Nb substituting for Ti in tetragonal PbTiO3 (P4mm) (under +2% of biaxial strain in the (001) plane, 1 in 8) was studied in HSEsol, where its calculated maximum gap around the Fermi energy equals 2.573 eV and its calculated HOMO-LUMO energy gap ΔEHL equals 0.000 eV. Within rev-vdW-DF2, TaMoO4 (Pm) is found to have a lattice parameter a of 5.034 Å, a unit-cell parameter b of 2.900 Å, a unit-cell edge length c of 5.190 Å, a D_calc of 7.891 g/cm3, an avg. NN distance rNN of 2.053 Å and a ∠(a, c) of the conventional cell of 108.8 degrees. A free-standing 2D crystal of InGaSe₂ (#156) (2-layer) was studied in HSE06+D3(BJ), where its calculated band-gap energy equals 1.80 eV. TlSbSn₂O₆(0 1 0) (#38) (5.8 Å thick film) was studied in optB88-vdW, where its VBM depth below vacuum equals 5.64 eV. A neutral O-site vacancy in zinc oxide (#216) (Zn-rich case, periodic cell with 32 atoms) was studied in DFT (PBEsol), where its E_form equals 0.81 eV. Neutral antisite P on the Zn sublattice in Nowotny–Juza lithium zinc phosphide (24 atoms per supercell) was studied in PW91 (remark: doubtful), where its net magnetic moment of the simulation cell (spin only) equals 0.332 Bohr magnetons and its largest single-site spin moment (m_max) equals 0.050 Bohr magnetons. Within PET-OMAD-S (machine-learned potential), In₅AlN₂Sb₄ (#6) is found to have a compression modulus of 56 GPa. SnGe3O8 (Immm) was studied in rigid-ion Morse (force field), where its energy relative to the composition-weighted average of SnO₂ and GeO₂ in their P42/mnm forms equals 32.85 meV/atom. Within PET-OMAD-S (machine-learned potential), HgZn₄Se₃Te₂ (#160) is found to have an elastic tensor component C44 of 19.53 GPa. HZO(1 0 0) (#4) (10.1 Å thick film) was studied in r2SCAN meta-GGA, where its EA equals 3.53 eV. Within HSE06@PBE, CdZnSeTe (#160) is found to have a calculated band-gap energy of 1.35 eV. Within r2SCAN meta-GGA, Ge3Sb2Se3Te3 (Cm) is found to have a lattice parameter a of 13.12 Å, a unit-cell parameter b of 5.940 Å and a unit-cell edge length c of 8.843 Å. A neutral O-site vacancy (site 2 of 5) in Ba₄Zr₃SnO₁₂ (#123) (40-atom cell, chemical potentials of the pure elements) was studied in DFT (PBEsol), where its E_form equals 6.54 eV. A neutral N vacancy (site 3 of 6) in InScN2 (Cm) (36-atom cell) was studied in r²SCAN+D3(BJ)-ATM, where its net magnetic moment of the simulation cell (spin only) equals 1 Bohr magnetons and its largest single-site spin moment (m_max) equals 0.073 Bohr magnetons. Si₆CN₇ (#6) (closely spaced impurity pair) was studied in DFT (PBEsol), where its minimum distance between the two carbon atoms equals 2.864 Å. Within DFT (PBE), L10 NiPt(1 1 0) (7.7 Å thick film) is found to have an avg. NN distance rNN of 2.595 Å, a slab thickness between the outermost nuclei of 5.697 Å and a minimum nearest-neighbour distance of 2.580 Å. K₂ClBr(10-10) (#166) (7.6 Å thick film) was studied in DFT-LDA, where its EA equals 2.62 eV. Within DFT (PBE), Mg₄SiGe(1 0 1) (#123) (14.5 Å thick film) is found to have an EA of 2.93 eV. Within r²SCAN+D3(BJ), In₂SeS (#186) is found to have a calculated maximum gap around the Fermi energy of 1.086 eV and a calculated HOMO-LUMO energy gap ΔEHL of 1.086 eV. Within PET-MAD-S 1.6 (machine-learned potential), Cd₈Se₃STe₄ (#156) is found to have a mean atomic volume of 31.5 Å³ per atom. Within WC, ilmenite silver bismuthate (remark: doubtful) is found to have an average DOS within approximately ±0.4 eV of the Fermi level of 0.241 states/eV per atom. chalcopyrite copper indium diselenide(1 1 0) (#122) (8.3 Å thick film) was studied in SevenNet-l3i5 (machine-learned potential), where its surface energy per unit area equals 0.31 J/m^2. Ca₆As₃Br₂Cl (#157) was studied in PET-OMat-S (machine-learned potential), where its ΔEf equals -1.61 eV per atom. Within HSE06@PBE, O substituting for F (4-fold site) in MgCdF4 (Cmmm) (under +1.5% of biaxial strain in the (010) plane ({110} on the underlying tetragonal axes), 6.25% O) is found to have a calculated HOMO-LUMO energy gap ΔEHL of 3.600 eV, a net magnetic moment of the simulation cell (spin only) of 1 Bohr magnetons and a largest single-site spin moment (m_max) of 0.523 Bohr magnetons.